O vacancy near the amorphous Al2O3/amorphous InGa3Zn2O8 interface, a-InGa3Zn2O8 side, 0.3 Å from interface 1, local coordination 1 Al + 1 Ga + 1 Zn by HISS (remark: one site in one model; the glass itself may hold the carrier; includes a wider rearrangement of the stack; not converged with the cell's size; a lower structure may be missing; the same calculation in HSE06 missed its lab check) → transition level above valence band of amorphous InGa3Zn2O8 (+2/0) 3.56 eV
an O vacancy with added 2 H near the interface of amorphous HfO2 on amorphous InGa3Zn2O8, 6.3 Å into the amorphous InGa3Zn2O8 from interface 1 by hybrid DFT (HSE06) (remark: one site in one model; the glass itself may hold the carrier; the passivant doesn't stay bonded at the defect; a nearby site is lower; a lower state of another sort isn't counted; the defect moves or rebonds away from this site; includes a wider rearrangement of the stack; this method missed its lab check) → transition level above valence band of amorphous InGa3Zn2O8 (+4/+2) 2.38 eV